DFT results

monoclinic Ti4PdPtNi2Si4 in Pm
functional: revTPSS
remark: doubtful: it includes the strain energy of another functional's geometry
energy of mixing from Ti2PtNiSi2 and Ti2PdNiSi2 in the Pmc21 structure: -0.034 meV/atom